First-principles data

r2SCAN+U gives AgCr2O7 [Cmcm] a largest atomic moment of 0.44 μB, a magnetisation of 0.00 T and a lead of parallel spins over the best other order of -6 meV per magnetic atom. r2SCAN+rVV10 predicts that CsNaPtAs2 [Cmcm] has a calculated band gap of 0.44 eV. DFT-r2SCAN predicts that W5SiB2 [I4/mcm, No. 140] has a volume of 12.6 Å³/atom. r2SCAN+rVV10 gives PbSb2O6-type SrSb2O6 [P-31m, No. 162] a density of 5.49 g/cm³, an energy above competing phases of -86 meV/atom and a cohesive energy of 4.87 eV/atom. r2SCAN+rVV10 gives TiNiP [Pnma, No. 62] a net moment of 0.00 μB/atom. r2SCAN+rVV10 predicts that Li4SrBi2 [R-3m, No. 166] has a volume of 24.2 Å³/atom. HSEsol predicts that YHS [P63/mmc, No. 194] has a calculated band gap of 2.70 eV. DFT-r2SCAN predicts that ThAuSi [P-6m2] has an energy of formation of -0.85 eV/atom.